Simulation summary

compound & symmetry & system & functional & remark & result \\
\hline
alpha-quartz silicon(IV) oxide & P3$_{2}$21, no. 154 & complex of a N-for-O substitution and interstitial Li, total spin moment of 1 μB in the +1 charge state and 0 μB in the 0 charge state & HISS & this method missed its lab check & (+1/0) thermodynamic transition level above the valence band edge 3.07 eV; (+1/0) thermodynamic transition level below the conduction band edge 5.90 eV \\
gas-phase dissociation TiCl3(dmae)⁻ → TiCl2(dmae) + Cl⁻ & - & dmae: 2-dimethylaminoethoxo & ωB97M-V//ωB97X-D3(BJ) & not checked against measurements & dissociation energy D_0 2.07 eV \\
one hydrogen atom incorporated on the aluminum sublattice of RuAl at 2.1 Å below the Al/Ru-terminated (110) face & - & H relaxed to one side of the vacancy, including the energy of vacancy formation & BEEF-vdW on rescaled rev-vdW-DF2 geometries & the same calculation in rev-vdW-DF2 missed its lab check on pure metals; metastable, as a structure with a displaced host atom lies over 1 eV lower & substitutional energy of H in place of Al (H from ½ H$_{2}$ gas, Al to bulk Al) 3.81 eV; segregation energy E$_{seg}$ with respect to the same type of site at a depth of 4.2 Å (negative if this site is favoured) -0.25 eV \\
atomic Cl adsorbed on Rh(100) & - & - & optB88-vdW//rev-vdW-DF2 & the same calculation in rev-vdW-DF2 missed its lab check & binding energy to the surface (negative if bound) -3.75 eV; formation energy referenced to gas-phase HCl and H$_{2}$ -1.55 eV \\
ceria (ceric oxide) & - & Li-for-Ce substitution & r2SCAN meta-GGA & this charge state isn't settled & net atomic charge of Li from Bader analysis, defect charge state +3 0.91 e \\
the reaction NH2N* → NH2* + N* on Ir(100) & - & - & rev-vdW-DF2 & - & length of the breaking N-N bond at the TS 1.90 Å; abs(ν$_{imag}$) at the TS, rigid slab 374 cm⁻¹; net adsorbate charge at the transition state from Bader analysis -0.58 e; zero-point energy contribution to the forward activation barrier -0.05 eV \\
the second transition state in the aqueous cleavage of the Si-Si bond of SiF3-SiH3 (a cluster model of silicon) by OH⁻ with N(CH3)4⁺ & - & 3 further explicit waters, etchant at 1 mol/L, its parts already together, associative path; at this point: Si-Si breaks & ωB97M-V/SMD//B3LYP-D4 & - & Wiberg index of the scissile Si–Si bond to the leaving group 0.16; IAO atomic charge at the Si centre 2.04 e; leaving-silicon IAO charge -0.28 e \\
reconstructed F-terminated amorphous Al$_{2}$O$_{3}$ & - & one impact of a neutral 35 eV Ar atom, θ = 0° from the surface normal, impact parameter b = 1.32 Å (F, height 0.7 Å) and 1.45 Å (Al, depth 0.5 Å), T$_{slab}$ = 0 K, depth = 0 at the topmost host atom, negative above & r2SCAN molecular dynamics & one trajectory, not a mean; a learned potential made the glass & increase in potential energy at t = 1 fs -0.02 eV; increase in potential energy at t = 6 fs 0.10 eV; increase in potential energy at t = 11 fs 1.12 eV; increase in potential energy at t = 16.1 fs 4.36 eV; increase in potential energy at t = 21.4 fs 4.64 eV; increase in potential energy at t = 27.1 fs 5.96 eV \\
fluorinated monoclinic HfO2(-111), with 18.3 F per nm² & - & Co atom (bonded to 5 C and Co; one of 2 alike) of intact adsorbed dicobalt hexacarbonyl tert-butylacetylene, coverage 0.76 per nm² & r2SCAN ΔSCF on r2SCAN+rVV10 geometries & not checked against measurements; the surface is metastable, as it has a lower form; a bond of the surface opens; less sure for a transition metal in a compound & initial-state part of the Co 2p3/2 shift (relative to Co bonded to 5 C and Co in gaseous CCTBA) 0.80 eV \\
amorphous In-Zn oxide (In:Zn = 2:1) & - & O atom (bonded to 2 In and 2 Zn at 2.00 to 2.16 Å), defect-free, quenched sample 8 & HSE06 on r2SCAN geometries & such values missed their lab check; a learned potential made the glass & C_Q (e²qQ/h) of ¹⁷O -3.70 MHz \\
4H-SiC(0001) slab with one H atom bonded to each top-layer Si atom & - & F atom (bonded to Si of the surface; accepting an H bond from F) of reacted F2 (split into F (on Si) and HF (with H from the slab, with no bond to the surface)), adsorbed at an areal density of 1.02/nm² & r2SCAN+rVV10 & other products may be lower & adsorbate–surface F–Si bond length 1.62 Å; H···A distance as acceptor A in F–H···A 1.79 Å; height relative to the topmost heavy atom of the surface before adsorption 1.6 Å \\
gaseous CrO2F2 & - & name: difluorodioxochromium & G0W0@ωB97X-D3(BJ)//ωB97X-D3(BJ) & not checked against measurements & IE of occupied level 7, numbered from the top with degenerate levels merged 17.1 eV; IE of occupied level 8, numbered from the top with degenerate levels merged 17.2 eV; IE of occupied level 9, numbered from the top with degenerate levels merged 17.6 eV; IE of occupied level 10, numbered from the top with degenerate levels merged 30.6 eV; IE of occupied level 11, numbered from the top with degenerate levels merged 36.9 eV \\
reaction Ni(tmeda)Cl2(g) + 3 SiH4(g) → NiSi2(s) + tmeda(g) + SiCl2(g) + 6 H2(g) & - & tmeda: tetramethylethylenediamine & ωB97M-V with measured sublimation enthalpies and rev-vdW-DF2's formation energy of the solid & this method missed its lab check & ΔH$_{rxn}$(298 K) -0.34 eV \\
wurtzite gallium mononitride & - & complex of a Mn-for-Ga substitution and a missing N atom, charge -1, spin 2, about C1 symmetry, nucleus: N with 4 Ga at 1.92 to 1.97 Å, 3.59 Å from the atom with the most spin, mean of 2 alike & HSE06 hybrid DFT & may be spin-contaminated & p-projected spin magnetization within the atom's PAW sphere -0.024 electrons \\
amorphous ternary oxide containing gallium and zinc in a mole ratio of 5 to 1 & - & O atom (bonded to 3 Ga and 1 Zn; to 2 Ga and 1 Zn without the defect; 2.42 Å from the defect) at an O vacancy holding one H (charge -1; as H on metal; the missing O was bonded to 2 Ga and 1 Zn; nearest metals Ga at 1.6 Å, Ga at 1.6 Å, Zn at 2.3 Å, Ga at 2.9 Å and Ga at 3.1 Å) & r2SCAN meta-GGA & not checked against measurements; a learned potential made the glass; metals trap two of the electrons; without the cell's charged background, about 0.2 eV higher per unit of positive charge; with the core hole its sign may differ & initial-state O 1s core-level binding energy shift relative to the O average in the defect-free film -0.56 eV; O 1s binding energy shift without final-state effects, relative to the same atom in the absence of the defect -0.34 eV \\
In-Ga-Zn oxide (amorphous, 3:1:1 metal atomic ratio) & - & O atom (bonded to 1 In and 2 Zn; 3.55 Å from the defect) at interstitial H (charge -1; as a hydroxyl; nearest metals Zn at 2.4 Å, Zn at 2.7 Å, In at 2.7 Å, In at 2.9 Å and In at 2.9 Å) & r2SCAN meta-GGA & such values missed their lab check; a learned potential made the glass; metals trap two of the electrons, and in HSE06 such forms are almost never as stable as charge +1; includes a lasting rearrangement of the glass & C_Q (e²qQ/h) of ¹⁷O 4.48 MHz; asymmetry parameter of the nuclear quadrupole interaction 0.76 \\
PtAl2 & Fm-3m & free-standing 0.42 nm thick (110) film, 2 atomic layers & r2SCAN meta-GGA & this method missed its lab check on elements' work functions & Φ 4.53 eV \\
amorphous ternary oxide containing indium and zinc in a mole ratio of 5 to 1 & - & In atom (bonded to 5 O; 2.31 Å from the defect) at an O vacancy (charge +2; the missing O was bonded to 3 In and 1 Zn; nearest metals In at 2.2 Å, In at 2.3 Å, Zn at 2.7 Å, In at 2.7 Å and In at 3.4 Å) & LAK on r2SCAN geometries & such values missed their lab check, which had only other elements; a learned potential made the glass & C_Q (e²qQ/h) of ¹¹⁵In 121 MHz \\
In-Ga-Zn oxide (amorphous, 2:1:3 metal atomic ratio) & - & O atom (of a hydroxyl; neighbours Zn at 2.10 Å (which has 4 O), In at 2.24 Å (6 O), In at 2.30 Å (6 O); H at 0.984 Å; 0.98 Å from the defect) at interstitial H (charge +1; as a hydroxyl; nearest metals Zn at 2.4 Å, Zn at 2.4 Å, In at 2.5 Å, In at 2.6 Å and In at 2.7 Å) & r2SCAN with a full core hole & such values missed their lab check; a learned potential made the glass & change in oxygen K-edge X-ray absorption onset energy from that of the same atom without the defect 1.88 eV; shift in the center of gravity of the O K-edge absorption relative to the same atom without the defect 0.88 eV \\
Nb$_{4}$N$_{3}$ & I4/mmm, no. 139 & vacancy-mediated Mn diffusion, replacing niobium, with a niobium-site vacancy as its partner & optB86b-vdW on r2SCAN geometries & not checked against measurements; activation energies built on it missed their lab check & activation energy for migration within the (001) plane 3.17 eV; E$_{m}$ (3D), upper bound 3.52 eV; maximum saddle-point energy of the dopant-moving jumps, with the lowest dopant–vacancy pair as zero 1.04 eV \\
aqueous Al-O scission with H$_{2}$PO$_{4}$⁻ as the etching species (Al(OH)$_{2}$(H$_{2}$O)-OAl(OH)$_{2}$(H$_{2}$O) cluster for Al$_{2}$O$_{3}$) & - & plus 3 explicit H2O, etchant conc. 1 M, route beginning with attachment of the incoming group to the metal & r2SCAN-D4/SMD//B3LYP-D4 & this method missed its lab check; the change with temperature is unreliable; the metal has fewer neighbors than in many solids, so may react far more easily than its film; the metal may hold too few waters; ωB97M-V's barriers on metals are below measured ones; forms with a further bridge, which can be much lower, were left out & lg(k/s⁻¹) per bond from Eyring theory at 80 °C and c(etchant) = 1 mol/L 8.5; lg(k/s⁻¹) per bond from Eyring theory at 160 °C and c(etchant) = 1 mol/L 9.3 \\
clean InP(110) surface & - & Mo atom (bonded to 2 O and 2 Cl, and to P of the surface) of intact adsorbed MoO2Cl2, adsorbed at an areal density of 0.68/nm² & r2SCAN ΔSCF on r2SCAN+rVV10 geometries & not checked against measurements; less sure, as electrons probably drifted into a level that the hole pulls down; less sure for a transition metal in a compound & E$_{B}$(Mo 3d5/2) − E$_{B}$(Mo 3d5/2, Mo bonded to 2 O and 2 Cl in MoO$_{2}$Cl$_{2}$ gas) -3.30 eV; Mo 3d5/2 XPS shift, final-state part (ref. Mo bonded to 2 O and 2 Cl in MoO$_{2}$Cl$_{2}$ gas) -3.19 eV \\
a 2-atom Mn cluster on monolayer 1T-HfS2 & - & lowest heaped or upright form & r2SCAN+rVV10 & - & shortest Mn-Mn distance in the cluster 2.59 Å; d$_{min}$(S_surf) 2.30 Å; total Bader charge of the cluster 1.11 e; Hirshfeld net spin population N↑ − N↓ of the cluster 1.1 μ_B; cluster adhesion energy referenced to the unrelaxed gas-phase cluster in its supported shape (positive means bound) 2.89 eV \\
NbN (niobium(III) nitride) & P-6m2, no. 187 & Os dissolved, element-rich limits at μ$_{i}$ = μ$_{i}$(pure element) or where a vacancy formation energy reaches zero, other compounds neglected & optB86b-vdW on r2SCAN geometries & not checked against measurements & activation energy for interstitial diffusion at equilibrium under Nb-rich conditions, referenced to the most stable site 8.51 eV; activation energy for interstitial diffusion at equilibrium under N-rich conditions, referenced to the most stable site 11.18 eV \\